Computed values

Task: estimate the RPBE result for CaOsO2Te (P4/mmm).
Answer: net magnetic moment 0.00 μB per atom

Task: estimate the DFT-PBEsol result for a 2D sheet of ordered W0.5Mo0.5S2.
Answer: ionization potential 5.85 eV